F-covered Ir(100) at a coverage of 3.4 F atoms/nm², starting from the clean surface, periodic surface cell, 1.18 nm² in area; r²SCAN+rVV10 (remark: from a provisional projection); mean F-Ir ICOHP (added F bonded to 2 Ir): -2.28 eV; mean F-Ir bond order ICOBI (added F bonded to 2 Ir): 0.25